HSE predicts that a Si vacancy near the Si$_4$O$_5$N$_2$/Si(001) interface (site with 4 bonded Si neighbours, 3.3 Å into Si from interface 2) (remark: one site in one model; a metastable level; includes a wider rearrangement of the stack; the carrier is trapped on other atoms nearby; its rebonding leaves an atom further out short of a bond; not converged with the cell's size; a broken-symmetry spin state; this method missed its lab check) has a transition level above valence band of amorphous Si4O5N2 (-1/-2) of 3.31 eV and a transition level below conduction band of amorphous Si4O5N2 (-1/-2) of 2.69 eV.